first intermediate in the aqueous cleavage of the Zr-N bond of Zr(OH)3-NH2 (a cluster model of the oxidised surface of a nitride of Zr) by H3PO4, 3 further explicit waters, etchant at 1 mol/L, a path on which the metal first binds the new group; at this point: with the bond whole and a new group other than water on the metal; ωB97M-V/SMD//B3LYP-D4; Wiberg bond index of the Zr–N bond to the leaving group 0.33; IAO charge on the central Zr atom 1.71 e; intrinsic atomic orbital (IAO) charge of the departing nitrogen -0.80 e
intermediate in the aqueous cleavage of the Zr-N bond of Zr(OH)3-NH2 (a cluster model of the oxidised surface of a nitride of Zr) by HCl, 3 further explicit waters, etchant at 1 mol/L, its parts already together, a path on which the metal first binds the new group; at this point: with the bond whole and a new group other than water on the metal; ωB97M-V/SMD//B3LYP-D4; Wiberg bond index of the Zr–N bond to the leaving group 0.33; IAO charge on the central Zr atom 1.62 e; intrinsic atomic orbital (IAO) charge of the departing nitrogen -0.80 e; Wiberg bond index (WBI) for the new Zr-Cl bond 0.57
second transition state in the aqueous cleavage of the Zr-N bond of ZrF3-NHZr(OH)3 (a cluster model of the oxidised surface of a nitride of Zr) by HF, 3 further explicit waters, etchant at 1 mol/L, a path on which the metal first binds the new group; at this point: Zr-N breaks; ωB97M-V/SMD//B3LYP-D4; Wiberg bond index of the Zr–N bond to the leaving group 0.05; IAO charge on the central Zr atom 1.94 e; intrinsic atomic orbital (IAO) charge of the departing nitrogen -0.95 e
first transition state in the aqueous cleavage of the Zr-N bond of ZrF3-NHZr(OH)3 (a cluster model of the oxidised surface of a nitride of Zr) by HF with H3O⁺, 3 further explicit waters, etchant at 1 mol/L, its parts already together, a path on which the metal first binds the new group; at this point: Zr-F forms; ωB97M-V/SMD//B3LYP-D4; Wiberg bond index of the Zr–N bond to the leaving group 0.48; IAO charge on the central Zr atom 1.90 e; intrinsic atomic orbital (IAO) charge of the departing nitrogen -0.96 e; Wiberg bond index of the forming Zr–F bond 0.06
second transition state in the aqueous cleavage of the Zr-N bond of Zr(OH)3-NHZr(OH)3 (a cluster model of the oxidised surface of a nitride of Zr) by F⁻, 3 further explicit waters, etchant at 1 mol/L, a path on which the metal first binds the new group; at this point: Zr-N breaks; ωB97M-V/SMD//B3LYP-D4; Wiberg bond index of the Zr–N bond to the leaving group 0.06; IAO charge on the central Zr atom 1.79 e; intrinsic atomic orbital (IAO) charge of the departing nitrogen -1.01 e
transition state in the aqueous cleavage of the Zr-N bond of ZrF3-NHZr(OH)3 (a cluster model of the oxidised surface of a nitride of Zr) by water, 3 further explicit waters, in pure water, hydrolysis; at this point: Zr-N breaks; ωB97M-V/SMD//B3LYP-D4; Wiberg bond index of the Zr–N bond to the leaving group 0.04; IAO charge on the central Zr atom 1.91 e; intrinsic atomic orbital (IAO) charge of the departing nitrogen -0.98 e
first transition state in the aqueous cleavage of the Zr-N bond of ZrF3-NHZr(OH)3 (a cluster model of the oxidised surface of a nitride of Zr) by HF2⁻, 3 further explicit waters, etchant at 1 mol/L, a path on which the metal first binds the new group; at this point: Zr-F forms; ωB97M-V/SMD//B3LYP-D4; Wiberg bond index of the Zr–N bond to the leaving group 0.47; IAO charge on the central Zr atom 1.88 e; intrinsic atomic orbital (IAO) charge of the departing nitrogen -0.98 e; Wiberg bond index of the forming Zr–F bond 0.05
the intermediate in the aqueous cleavage of the Zr-N bond of Zr(OH)3-NHZr(OH)3 (a cluster model of the oxidised surface of a nitride of Zr) by HF with H3O⁺, 3 further explicit waters, etchant at 1 mol/L, its parts already together, a path on which the metal first binds the new group; at this point: with the bond whole and a new group other than water on the metal; ωB97M-V/SMD//B3LYP-D4; Wiberg bond index of the Zr–N bond to the leaving group 0.41; IAO charge on the central Zr atom 1.78 e; intrinsic atomic orbital (IAO) charge of the departing nitrogen -0.97 e; Wiberg bond index (WBI) for the new Zr-F bond 0.68